First-principles data

* Co3Ir (space group P63/mmc, #194): r2SCAN energy of formation 0.02 eV per atom
* CaSmHf3N5 (space group R3m, #160), oxygen dissolved at low concentration: r2SCAN heat of solution of O on N's site -7.10 eV, heat of solution of O on N's site at saturation -0.67 eV, change of volume by one atom of O on N's site -2.6 Å³
* LaPtAuSn2 (space group P21/m, #11): r2SCAN net moment 0.00 μB per atom
* chalcopyrite magnesium germanium phosphide: the study of doping limits (r²SCAN+rVV10, against HSE06's band edges) p-type doping limit above the valence-band top 0.39 eV, n-type doping limit below the conduction-band bottom 0.16 eV, higher doping limit 0.39 eV